Simulation summary

Compound, Space group, Theory, Remark, Result, experiment
spinel CuRh2S4, Fd-3m, r²SCAN+rVV10, -, density 5.67 g/cm³; energy above competing phases -36 meV/atom; cohesive energy 4.59 eV/atom; states at Fermi level 0.74 per eV per atom, density = 5.48 g/cm³ (cuprorhodisite)
Sm2Se2S, Cmcm, HSE06, 4f levels left out, theoretical least direct gap 1.63 eV; theoretical band gap with spin-orbit coupling 1.09 eV, -
paratellurite (tellurium dioxide), -, r2SCAN, -, density 5.86 g/cm³; energy above competing phases -63 meV/atom; cohesive energy 3.71 eV/atom, "density = 6 g/cm³ (α (paratellurite), single crystal), cohesive energy = 3.57 eV per atom (heats of formation)"
In4As3P, Pmm2, "hybrid HSE06, Reuss's bound at 300 K", -, Reuss bulk modulus at 300 K by HSE06 59.4 GPa, -